DD-r²SCAN predicts that a Si antisite on the N site neighboring an Al atom occupying a Si lattice site in beta-trisilicon tetranitride (space group P63/m, #176) (N site, CN = 3 (Si), d_avg = 1.73 Å, M = 1 μB (q = +1), 0 μB (q = 0)) (remark: one charge is never the lowest (negative U); the pair isn't bound at some charges; such values missed their lab check) has an emission FWHM at 0 K for electron capture in charge state +1 of 0.62 eV and an emission linewidth at 0 K for hole capture by the 0 charge state of 0.55 eV. r²SCAN+rVV10 predicts that the reaction SnH2* → SnH* + H* (decomposition of an adsorbed fragment; the group's H moves to a surface Ge atom that is bonded to its site) bridging neighbouring atoms of two dimers in one row (Ge and Ge) on otherwise clean Si(001)-(2×1) surface whose top layer is Ge (computational cell spanning 2.36 nm^2) (remark: the reference surface relaxed to a lower form) has a saddle-point distance R(H···Ge) of the bond formed in the reaction of 2.16 angstrom, a TS bond length of the scissile Sn-H bond of 1.87 angstrom and a lower limit on ν_i of the TS imaginary mode of 224 1/cm. DFT (r2SCAN) predicts that a Sc atom occupying an Al lattice site neighboring a B atom occupying an Al lattice site in aluminium nitride (AlN) (charge +1, Cs symmetry, local vibrational mode: the 2nd highest of 2) has a mode frequency (harmonic) of 959 1/cm and a harmonic LVM frequency for ¹⁰B instead of ¹¹B at the defect B site of 987 1/cm. HSE06 on r²SCAN geometries predicts that an O atom (bonded to 3 In and 1 Zn; 3.89 Å from the defect) at an O vacancy with one H 2.7 Å away (charge -1; as H on metal; the missing O was bonded to 1 In and 3 Zn; the metals nearest to the vacant site are Zn at 1.6 Å, Zn at 1.8 Å, In at 2.0 Å, Zn at 2.2 Å and Zn at 3.1 Å) in a-In–Ga–Zn–O with cation ratio In:Ga:Zn = 5:1:6 (remark: such values missed their lab check; a learned potential made the glass; it may ionize in a larger cell; metals trap two of the electrons, and in HSE06 such forms are almost never as stable as charge +1) has an electric quadrupole coupling constant C_Q of the O-17 nucleus of -1.76 MHz. BEEF-vdW on rev-vdW-DF2 geometries gives an ordered monolayer of the phosphonic acid C4H11O3P (R-PO(OH)2 → RPO3* + H2, R = butyl) on bare Al(111) surface (remark: this kind of calculation missed its lab check; at one density or more, the molecules pull a cation off the surface, and may etch it) a most favourable monolayer density in terms of energy per molecule (of 3.63, 4.15 and 4.84) of 4.84 molecules/nm². DFT (r2SCAN) gives an O atom (bonded to 1 Ga and 2 Zn; to 2 Ga and 2 Zn without the defect; 2.00 Å from the defect) at an O vacancy with one H 2.3 Å away (charge +1; as H on metal; the missing O was bonded to 1 In, 1 Ga and 2 Zn; the metals nearest to the vacant site are Ga at 2.0 Å, Zn at 2.2 Å, Zn at 2.4 Å, In at 3.0 Å and Ga at 3.1 Å) in non-crystalline InGaZnO4 (remark: such values missed their lab check; a learned potential made the glass) an electric quadrupole coupling constant C_Q of the O-17 nucleus of 5.24 MHz and an electric field gradient asymmetry parameter of 0.89. DFT (r2SCAN) gives diffusion of the Si vacancy along the coincidence interface of tetragonal MoSi2(110) with β-Si3N4(0001) (matched at 3:1 surface cells, rotated by 29.9°, Si3N4 strained by 3.1% and 2.8%) (remark: this method missed its lab check; an idealized interface) a defect formation energy at the boundary minus that of the same defect in bulk MoSi2 of -0.27 eV. DFT (r2SCAN) predicts that Ge (Fd-3m) with Zn on 3.12% of the Ge sites (1.4×10²¹ cm⁻³) (periodic array of neutral dopants, at the undoped r2SCAN lattice, no spin-orbit coupling, conduction band edge taken at L) (remark: not checked against measurements) has an E_V − E_F (undoped host with the same number of holes in jellium) of 0.723 eV. DFT (r2SCAN) gives La on Zr's site next to Nb on Zr's site in monoclinic ZrO2 (space group P21/c) (charge 0) a q_Bader(O) for one atom 2.9 Å from the defect center (higher of 2 distinct values at this distance) of -1.24 e, a net atomic charge from Bader analysis for one O atom 3.0 Å from the center of the defect of -1.26 e, a net atomic charge from Bader analysis for one O atom 3.1 Å from the center of the defect of -1.35 e, a net atomic charge from Bader analysis for one O atom 3.4 Å from the center of the defect of -1.35 e, a net atomic charge from Bader analysis for one O atom 3.8 Å from the center of the defect of -1.33 e and a net atomic charge from Bader analysis for one O atom 3.9 Å from the center of the defect of -1.35 e. RPBE//r²SCAN+rVV10 gives the reaction O-Hf(NMe2)3* + H2O → O-Hf(NMe2)2(OH)* + HNMe2 (co-reactant's ligand exchange; following O-H* + Hf(NMe2)4 → O-Hf(NMe2)3* + HNMe2; the grafted Hf is bonded to one O and one OH of the surface) on amorphous Ta2O5 with 4.7 OH per nm² (1.27 nm² cell) (remark: not checked against measurements; one patch of a glass that a learned potential made; other bonds change too; the starting surface has a lower form) a net reaction energy including product desorption, from separated reactants to separated products of -1.34 eV, a reaction energy excluding product desorption (separated reactants to adsorbed products) of -1.16 eV and an energy required to desorb the gaseous product of -0.17 eV. hybrid DFT (HSE06) predicts that a Sn atom occupying a Hf lattice site neighboring a N atom occupying an O lattice site in baddeleyite-type hafnium(IV) oxide (charge 0, spin 1/2, on the O site with 3 Hf at a mean 2.08 Å, about C1 symmetry, nucleus: O with 3 Hf at 2.04 to 2.15 Å, 2.75 Å from the atom with the most spin) (remark: this charge is never the stable one) has a ¹⁷O isotropic hyperfine coupling constant of -13.3 MHz, a ¹⁷O anisotropic HFCC A_aniso (A∥ = A_iso + 2A_aniso) of -6.11 MHz, an electric quadrupole interaction constant eQV_zz/h of O-17 of 0.99 MHz, an asymmetry parameter η of 0.64, a Voronoi atomic spin population ρ of 0.036 electrons and a net s-electron spin within the atom's projector augmented-wave sphere of 0.002 electrons. rev-vdW-DF2 predicts that the reaction Ir(hfac)(CO)2* → Ir(CO)2* + hfac* on Ir(111) precovered with 1.2 hfac per nm² (1.61 nm² cell, hfac: hexafluoroacetylacetonate) (remark: this method missed its lab check on clean surfaces' barriers; the barrier may be too high, as the path starts above the reactants' lowest state; DFT didn't follow the whole path; the clean surface's value is doubtful; it binds differently on the clean surface) has a change in apparent activation energy relative to the clean surface, both measured from the gas phase of 0.51 eV.